Crystal, Space group, System, Theory, Remark, Orientationally averaged effective hole mass (harmonic average) [mₑ]
B7N4P3, I-4m2, uniaxial strain ε = +1% along [100], r2SCAN, doubtful, 0.343
C18H12N2S2, C2, -, rVV10, doubtful, 2.309